First-principles data

PBEsol ΔSCF on r2SCAN+rVV10 geometries gives a C atom (in a molecule with no bond to the surface; bonded to N and 3 C; one of 2 alike) of intact adsorbed Mo(NtBu)2(NMe2)2 on α-cristobalite SiO2(101) with 4.9 Q³ silanols/nm² (coverage 0.61 per nm²) (remark: not checked against measurements) a core-level C 1s binding-energy shift (relative to C bonded to N and 3 C in gaseous Mo(NtBu)2(NMe2)2) of 0.51 eV.
HSE06 ΔSCF on r2SCAN+rVV10 geometries gives a C atom (in C5HF6O2; bonded to 3 F and C; C-F 1.32 to 1.41 Å, C-C 1.56 Å) of reacted hexafluoroacetylacetone (enol) (split into C5HF6O2 (on Hf and O) and H (on O)) on bare (001) surface of monoclinic HfO2 (coverage 0.95 per nm²) (remark: not checked against measurements; the surface is metastable, as it has a lower form; other products may be lower; less sure, as electrons probably drifted into a level that the hole pulls down) a core-level C 1s binding-energy shift (relative to C bonded to 3 F and C in gaseous Hhfac, 1.32, 1.34, 1.35 and 1.54 Å from its heavy neighbours) of -1.51 eV.
HSE06 ΔSCF on r2SCAN+rVV10 geometries predicts that a C atom (bonded to 3 H and N; one of 4 alike) of intact adsorbed Hf(NEtMe)4 on amorphous Al2O3 with 7.2 OH groups/nm² (coverage 0.45 per nm²) (remark: not checked against measurements; one small patch, and a learned potential made the glass; the surface is metastable, as it has a lower form; at best metastable, as a reacted form is lower) has a core-level C 1s binding-energy shift (relative to C bonded to 3 H and N in gaseous Hf(NEtMe)4, a mean over 4 such atoms) of -0.20 eV.